Al3InP4 (P-43m), Al-site Ni, chemically ordered alloy | hybrid DFT (HSE06) (remark: this method missed its lab check on levels) | emission width at 300 K (electron capture at charge 0): 0.26 eV